DFT results

With GLLB-SC, we obtain for a sheet of WMoSe4 [Pmmn] (1 layer) a hole mass (harmonic mean over directions) of 0.538 m_e.
With GGA-PBE, we obtain for Al5P3As2 [R3m] a hole mass (harmonic mean over directions) of 0.306 m_e.
With GGA-PBEsol, we obtain for NaLi3C2O6 [C2/m] (remark: doubtful) a hole mass (harmonic mean over directions) of 3.740 m_e.
Calculations on rhombohedral PbScAlSnO₆ [#146] with DFT-LDA yield a hole mass (harmonic mean over directions) of 1.825 m_e.
Calculations on trigonal In₉Ga₃Se₉TeS₂ [#157] with PBE+D3(BJ) yield a hole mass (harmonic mean over directions) of 0.142 m_e and an energy of mixing from In3GaSe3S and In3GaSe3Te in the P3m1 structure of -3.989 meV/atom.
With SCAN, we obtain for monoclinic ordered Zn₀.₅Cd₀.₅Bi₂O₆ [#6] (remark: doubtful: the gap is so narrow that the bands may be inverted) a hole mass (harmonic mean over directions) of 8.410 m_e.
Calculations on Ba2SrSi6N2O12 [P3] with r2SCAN meta-GGA yield a hole mass (harmonic mean over directions) of 2.082 m_e and an energy of mixing from Ba3Si6N2O12 and Sr3Si6N2O12 in the P-3 structure of 2.286 meV/atom.
With DFT-LDA, we obtain for triclinic HfSnGeSiO₈ [#2] a hole mass (harmonic mean over directions) of 1.489 m_e and an energy of mixing from Sn2GeSiO8 and Hf2GeSiO8 in the C2/m structure of 11.68 meV/atom.
Calculations on orthorhombic Cu₃TaS₂Te₂ [#35] with GGA-PBE yield a hole mass (harmonic mean over directions) of 0.470 m_e.
Calculations on SnSiO4 [C2] with mBJ (remark: doubtful) yield a hole mass (harmonic mean over directions) of 3.033 m_e.
With PBE+D3(BJ), we obtain for SiS2 [P21/c] a hole mass (harmonic mean over directions) of 1.388 m_e.
With PBEsol+D3, we obtain for a two-dimensional structure of monoclinic ordered SnS₀.₅Se₁.₅ [#8] (2 layers) a hole mass (harmonic mean over directions) of 0.355 m_e.
Calculations on a two-dimensional structure of orthorhombic germanium(II) sulfide [#62] (3 layers) with DFT-LDA yield a hole mass (harmonic mean over directions) of 1.919 m_e.
With DFT-LDA, we obtain for BaSrHfSnO6 [I-4] (remark: doubtful) a hole mass (harmonic mean over directions) of 1.440 m_e.
Calculations on a sheet of ScHO2 [Cmc21] (1 layer) with vdW-DF-cx yield a hole mass (harmonic mean over directions) of 0.774 m_e.
Calculations on monoclinic Ga₄AlP₄N [#8] with GGA-PBE yield a hole mass (harmonic mean over directions) of 0.384 m_e and an energy of mixing from Ga4AlP5 and Ga4AlN5 in the Imm2 structure of 126.4 meV/atom.